Calculated properties

cyclo[C(CHCH<sub>3</sub>)CHCHCHCHCH]* + O* → cyclo[C(CHCH<sub>2</sub>)CHCHCHCHCH]* + OH* on Mo(321) by harmonic transition-state theory on r²SCAN+rVV10//rev-vdW-DF2 (remark: the same calculation in rev-vdW-DF2 missed its lab check on barriers) -> 200 °C forward rate constant per site at unit coverages, log10(k/s⁻¹) -0.5, 300 °C forward rate constant per site at unit coverages, log10(k/s⁻¹) 1.7, 400 °C forward rate constant per site at unit coverages, log10(k/s⁻¹) 3.3, log₁₀(k_−1/s⁻¹), reverse step, per site with θ = 1 for each reacting adsorbate, T = 300 °C 4.0
the reaction Ru(C6H6)(tmm)* + O* → Ru(C6H6)* + CH2C(CH2)CH2O* on Ru(0001), tmm: trimethylenemethane by harmonic transition-state theory on RPBE//rev-vdW-DF2 (remark: only an estimate, as no saddle converged) -> 200 °C forward rate constant per site at unit coverages, log10(k/s⁻¹) 8.3, 300 °C forward rate constant per site at unit coverages, log10(k/s⁻¹) 8.9, 400 °C forward rate constant per site at unit coverages, log10(k/s⁻¹) 9.4, log₁₀(k_−1/s⁻¹), reverse step, per site with θ = 1 for each reacting adsorbate, T = 300 °C -1.7